Calculated properties

According to PBE, Cl4PbSn [R-3m] (ε_biax = -3.6% in the (11-20) plane, all other strains zero) has a ⟨dNN⟩ of 2.927 Å, a shortest Sn–neighbor distance in the first coordination shell of 2.914 Å and a first-shell Sn bond distance (max.) of 2.981 Å.
According to PBE, Mo2ScTa [P2/m] (ε_biax = +2% in the (001) plane, all other strains zero) has a ⟨dNN⟩ of 2.807 Å, a shortest Ta–neighbor distance in the first coordination shell of 2.791 Å and a first-shell Ta bond distance (max.) of 3.328 Å.
According to PBE+D3(BJ), Se4VW [P-6m2] (-2.25% strain along the [1-100] axis, no transverse cell relaxation) has a ⟨dNN⟩ of 2.490 Å, a shortest Se–neighbor distance in the first coordination shell of 2.460 Å and a first-shell Se bond distance (max.) of 2.534 Å.
According to PBE+D3(BJ), ordered W0.5Mo0.5S2 [P-6m2] (shear strain of +1.8% between the [1-100] and [0001] directions) has a ⟨dNN⟩ of 2.402 Å, a shortest W–neighbor distance in the first coordination shell of 2.406 Å and a first-shell W bond distance (max.) of 2.408 Å.
At the PBEsol level, FeSb3 [Im-3] (shear strain of +4.5% between the [110] and [001] directions) shows a ⟨dNN⟩ of 2.504 Å, a shortest Sb–neighbor distance in the first coordination shell of 2.498 Å and a first-shell Sb bond distance (max.) of 2.526 Å.
According to PBEsol, a sheet of Al2SeS (+1.5% biaxial strain in its plane) has a ⟨dNN⟩ of 2.362 Å, a thickness between the outermost atoms of 4.965 Å, a shortest Se–neighbor distance in the first coordination shell of 2.449 Å and a first-shell Se bond distance (max.) of 2.459 Å.
According to PBEsol, ordered Hf0.5Zr0.5Se2 [R-3m] (ε_biax = +3% in the (0001) plane, all other strains zero) has a ⟨dNN⟩ of 2.657 Å, a shortest Hf–neighbor distance in the first coordination shell of 2.636 Å and a first-shell Hf bond distance (max.) of 2.958 Å.
According to r2SCAN, a sheet of BP has a ⟨dNN⟩ of 1.848 Å, a thickness between the outermost atoms of 0.000 Å, a unit cell dimension a of 3.200 Å and an average distance from the P site to its 3 nearest neighbors of 1.848 Å.